{"formula": "amorphous HfO₂ with 6.7 OH groups/nm²", "case": "surface Hf atom (bonded to 6 O, and to F of the adsorbate; 3.3 Å below the adsorbate-free surface's top heavy atom) beside intact adsorbed CHF3, coverage 0.84 per nm²", "xc": "r2SCAN ΔSCF on r2SCAN+rVV10 geometries", "remark": "its lab check passed, but had no case like this; one small patch, and a learned potential made the glass; its calibration, in a metal, may not carry over; less sure for a transition metal in a compound", "Hf 4f7/2 core ionization energy (relative to the vacuum level of the surface with no adsorbate, calibrated using one experimental peak) [eV]": 20.83}